tetragonal VNiCs2Cl6 (space group No. 139) by DFT-PBE → total magnetic moment per atom 0.00 Bohr magnetons per atom
rhombohedral CuYS2 (space group No. 166) by DFT-PBE → total magnetic moment per atom 0.00 Bohr magnetons per atom
CoPt (space group P63/mmc) by DFT-PBE → total magnetic moment per atom 1.09 Bohr magnetons per atom [expt.: CoPt (CuAu type, P4/mmm): saturation moment per atom = 1 μB (0 K, ordered state)]
LiPdO2 (space group C2/m) by DFT (r2SCAN) → total magnetic moment per atom 0.00 Bohr magnetons per atom
monoclinic ReLa2O5 (space group No. 12) by DFT (r2SCAN) → total magnetic moment per atom 0.00 Bohr magnetons per atom
trigonal LiNaGeF6 (space group No. 149) by r2SCANh → total magnetic moment per atom 0.00 Bohr magnetons per atom
hexagonal PtNi3 (space group No. 194) by DFT-PBE → total magnetic moment per atom 0.62 Bohr magnetons per atom [expt.: Ni0.75Pt0.25 (alloy): saturation moment per atom = 0.44 μB]
triclinic Nb2Cu3O8 (space group No. 2) by DFT (r2SCAN) → total magnetic moment per atom 0.00 Bohr magnetons per atom